Calculated properties

We ran DFT-PBEsol on intragranular diffusion of P in bulk Ru (remark: the same calculation in r2SCAN missed its lab check) and found that its energy of substitutional P relative to the lowest-energy P configuration there is 0.00 eV, its energy difference between the substitutional P–vacancy pair on Ru sites and the most stable state of P there is 2.54 eV and its excess energy of interstitial or interstitialcy P over the most favorable P state there is 3.37 eV. When P hopping along the coincidence-site interface of Cu(111) with Si-terminated cubic 3C-SiC(111) (matched at 13:9 surface cells, rotated by 13.9°, SiC strained by -1.4% and -1.4%) is calculated with RPBE (remark: the same calculation in r2SCAN missed its lab check; an idealized interface), the energy of substitutional P relative to the lowest-energy P configuration there is 0.00 eV, the energy difference between the substitutional P–vacancy pair on Cu sites and the most stable state of P there is 0.77 eV and the excess energy of interstitial or interstitialcy P over the most favorable P state there is 1.67 eV.